Computed values

We ran ωB97M-V/SMD//B3LYP-D4 on the first transition state in the aqueous cleavage of the Si-H bond of Si(SiH3)(CH3)(OH)-H (a cluster model of silicon with carbon) by OH⁻ (3 further explicit waters, etchant at 1 mol/L, associative path; at this point: Si-O forms) and found that its Wiberg index of the scissile Si–H bond to the leaving group is 0.83, its intrinsic atomic orbital partial charge on the central silicon atom is 1.07 e, its IAO-derived partial atomic charge on the H being displaced is -0.25 e and its Wiberg index for the partially formed Si-O bond is 0.17.
When the Σ13 (431)[-111] symmetric tilt grain boundary in bcc W is calculated with PBEsol + SOC + Landauer transport (remark: the same calculation in r2SCAN missed its lab check), the resistance-area product is 1.55 fΩ m², the mean electron reflection probability is 54.4 % and the specific Landauer conductance (per unit area) is 0.3510 ×10¹⁵ S/m².